Crystal	System	Theory	Remark	Result
amorphous SiO2 surface at a coverage of 4.1 OH per nm²	C atom (in C7H11HfN; bonded to H, 2 C and Hf; one of 5 alike) of the adsorbed product of the step O-H* + O-Hf(C5H5)(NMe2)2* → (O)2Hf(C5H5)(NMe2)* + HNMe2 (earlier: HfCp(NMe2)3 binds at O-H and loses NMe2 as HNMe2), coverage 0.69 per nm²	HSE06 ΔSCF on r2SCAN+rVV10 geometries	its lab check passed, but had no case like this; one small patch, and a learned potential made the glass; the surface is metastable, as it has a lower form; the product may have lower forms	C 1s core ionization energy (relative to the vacuum level of the surface with no adsorbate, calibrated using one experimental peak) 290.83 eV
0.25 ML O(hcp)/Ru(0001)-(2×2)	C atom (bonded to 2 H, C and Ru, and to Ru of the surface) of intact adsorbed (2,4-dimethylpentadienyl)(ethylcyclopentadienyl)ruthenium, coverage 0.99 per nm²	r2SCAN ΔSCF on r2SCAN+rVV10 geometries	its lab check passed, but had no case like this	C 1s core-level binding energy relative to E_F (calibrated against one experimental peak) 284.04 eV